Computed values

crystal  space group  system  theory  result
C3Ge2Si  P3m1  -  PBE  theoretical band gap E_g 1.47 eV
Y2Fe5Ni5  Amm2, #38  +2% biaxial strain in the (001) plane  PBE  largest Y–ligand distance in the first coordination shell 3.241 Å; out-of-plane strain normal to (001) -1.810 %